Simulation summary

compound & symmetry & system & method & remark & γ_surf [J/m²] \\
\hline
trigonal Co3 Fe2 Mn1 & No. 164 & (01-12) facet & r2SCAN & - & 2.71 \\
KLaTeSe & R3m & (10-17) surface & r2SCAN+rVV10 & - & 0.47 \\
monoclinic Ba1 La1 Ni1 O6 Pa1 & No. 7 & (11-1) facet & r2SCAN+U & - & 1.00 \\
orthorhombic B4 V1 Zr1 & No. 55 & (041) facet & r2SCAN & - & 2.54 \\
monoclinic Al5 As3 Se3 & No. 8 & (110) facet & r2SCAN+rVV10 & - & 0.77 \\
orthorhombic Mn2 Os3 Si1 & No. 63 & (132) facet & r2SCAN & - & 2.70 \\
monoclinic Nd7 O24 Ru8 Th1 & No. 6 & (10-2) facet & r2SCAN & - & 1.50 \\
YHf2B6 & P6/mmm & (10-10) surface & r2SCAN & - & 3.00 \\
monoclinic Pt3 Ta1 & No. 11 & (100) facet & r2SCAN & - & 2.04 \\
orthorhombic La5 Nd3 O12 & No. 24 & (011) facet & r2SCAN & - & 0.97 \\
orthorhombic Ac1 B6 C3 La2 Ni6 & No. 69 & (011) facet, no spin & r2SCAN & - & 1.20 \\
marcasite-type RuAs2 & - & (110) facet & r2SCAN & - & 1.59 \\
monoclinic Pt3 W1 & No. 8 & (10-1) facet & r2SCAN & - & 2.45 \\
orthorhombic Bi1 Hf2 Lu1 Pt3 Sn2 & No. 44 & (101) facet & r2SCAN & may be polar & 1.57 \\
hexagonal Al6 Sc1 Zr7 & No. 187 & (11-21) facet & r2SCAN & - & 1.91 \\
orthorhombic Al1 As2 K2 Na1 & No. 72 & (010) facet & r2SCAN+rVV10 & - & 0.26 \\